formula; symmetry; system; theory; mean Fermi velocity [×10⁵ m/s]
L12 ScIr₃; -; r2SCAN structure; HSE06; 6.66
zeta-CoZn₁₃; -; r2SCAN structure, axes c < b < a; HSE06; 11.2
Ga12 Lu4 Ni1; #229; r2SCAN structure; r2SCAN; 7.02
Au1 Cu1 Sn1; #139; r2SCAN structure; r2SCAN; 11.9
SrNiSi3; I4mm; r2SCAN structure; HSE06; 8.40
B2 MgAu; -; r2SCAN structure; HSE06; 15.8
B1 La1 Pt2; #180; r2SCAN structure; HSE06; 5.01
Cu2HfIn; Fm-3m; r2SCAN structure; LAK; 8.17